- transition state of the gas-phase reaction CoCp(CO)2 + SiH(OSiH3)3 → CoH(CO)2 + Si(OSiH3)3(cyclo[CHCHCHCHCH]), singlet path; second reactant: a molecular model of a hydride; surface modeled: silica: ωB97X-D3(BJ) (remark: spin-contaminated) Co-C distance (breaking bond) 2.12 Å, Co-C Mayer bond order (breaking bond) 1.65, Si-H distance (breaking bond) 1.59 Å, Si-H Mayer bond order (breaking bond) 0.57, Co-H distance (forming bond) 1.66 Å, Co-H Mayer bond order (forming bond) 0.34